First-principles data

PBEsol gives Cs3ClBr2 in P-3m1 (remark: doubtful) a directionally averaged hole effective mass (harmonic mean) of 1.906 mₑ.